First-principles data

1. CuSc$_3$Mg$_2$ (space group P4/mmm, no. 123): HSE near-Fermi-level density of states (DOS, window half-width ≈ 0.2 eV) 0.494 states/eV per atom
2. BiIn$_2$Ti$_5$(100) slab (space group I4/mmm, no. 139), film 4.2 angstroms in thickness: LDA near-Fermi-level density of states (DOS, window half-width ≈ 0.2 eV) 1.299 states/eV per atom
3. Co$_5$V$_4$ (space group I4/mmm, no. 139): GGA-PBEsol near-Fermi-level density of states (DOS, window half-width ≈ 0.2 eV) 1.134 states/eV per atom
4. Zn$_4$Pt$_5$W(110) slab (space group P4/mmm, no. 123), film 3.9 angstroms in thickness: r²SCAN+rVV10 near-Fermi-level density of states (DOS, window half-width ≈ 0.2 eV) 0.596 states/eV per atom
5. La$_2$PAs(110) slab (space group P4/mmm, no. 123), film 12.1 angstroms in thickness: GGA-PBEsol near-Fermi-level density of states (DOS, window half-width ≈ 0.2 eV) 0.061 states/eV per atom
6. Co$_3$Fe$_2$Ge(10-10) slab (space group P-3m1, no. 164), film 3.4 angstroms in thickness: HSE (remark: doubtful: the cells may be in different spin or electronic states, so their differences needn't come from the stated change) near-Fermi-level density of states (DOS, window half-width ≈ 0.2 eV) 0.195 states/eV per atom, spin polarization around the Fermi energy 14.49 %, largest on-site spin moment 3.367 Bohr magnetons
7. Al$_3$ZnMg$_3$(10-11) slab (space group P6$_3$/m, no. 176), film 7.7 angstroms in thickness: GGA-PBEsol near-Fermi-level density of states (DOS, window half-width ≈ 0.2 eV) 0.422 states/eV per atom
8. Gd2CCl (space group R-3m): PBEsol+SOC near-Fermi-level density of states (DOS, window half-width ≈ 0.2 eV) 0.468 states/eV per atom, largest on-site spin moment 6.785 Bohr magnetons, max. abs. orbital moment on a single atom 0.033 Bohr magnetons